{"compound": "monoclinic O2Zr", "space_group": "P21/c, monoclinic", "system": "V_Zr, charge -3, spin 1/2, about C1 symmetry, nucleus: Zr with 7 O at 2.07 to 2.25 Å, 3.2 Å from the atom with the most spin", "method": "DD-PBE0 on HSE06 geometries", "remark": "this charge is never the stable one; the isotropic part is numerically unsure by about 3 MHz; the isotropic part lacks core polarization", "⁹¹Zr isotropic hyperfine coupling constant [MHz]": 2.16}
{"compound": "HfZrO4", "space_group": "Pc", "system": "vacancy of Zr, polar orthorhombic phase, Hf and Zr in alternate (001) planes, charge -3, spin 1/2, about C1 symmetry, nucleus: Zr with 7 O at 2.03 to 2.28 Å, 3.2 Å from the atom with the most spin", "method": "DD-PBE0 on HSE06 geometries", "remark": "this charge is never the stable one; the isotropic part is numerically unsure by about 3 MHz; the isotropic part lacks core polarization", "⁹¹Zr isotropic hyperfine coupling constant [MHz]": 2.09}